First-principles data

Q: What does HSE06 ΔSCF on r2SCAN+rVV10 geometries give for a surface O atom (bonded to 2 Al, and to Ge of the adsorbate; 0.1 Å above the adsorbate-free surface's top heavy atom) beside reacted GeCl4 (split into Cl3Ge (on Al and O) and Cl (on Al)) on clean α-Al2O3(0001) surface (surface coverage 0.73 nm⁻²) (remark: its lab check passed, but had no case like this; other products may be lower)?
A: The core-level O 1s binding energy (from the vacuum level of the adsorbate-free surface, calibrated to one measured line) is 537.25 eV and the core-level O 1s binding-energy shift (relative to the substrate's own line) is 2.01 eV.

Task: estimate the r2SCAN ΔSCF on r2SCAN+rVV10 geometries result for an O atom (bonded to H and C, and to Hf of the surface; donating an H bond to O) of intact adsorbed EtOH on monoclinic HfO2(-111) hydroxylated to 2.3 bridged and 2.3 terminal OH groups/nm² (surface coverage 0.76 nm⁻²) (remark: its lab check passed, but had no case like this).
Answer: core-level O 1s binding energy (from the vacuum level of the adsorbate-free surface, calibrated to one measured line) 537.82 eV, core-level O 1s binding-energy shift (relative to the substrate's own line) 2.62 eV, initial-state part of the O 1s shift (relative to the substrate's own line) 1.23 eV and final-state (screening) part of the O 1s shift (relative to the substrate's own line) 1.39 eV